Computed values

Within PBEsol, monoclinic Li2ThGeSe2S2 in P2/m, monoclinic (remark: doubtful: the cell and its end members may not have kept one structure) is found to have an enthalpy of mixing ΔH_mix from the P2/m end members Li2ThGeSe4 and Li2ThGeS4 of 27.90 meV atom⁻¹.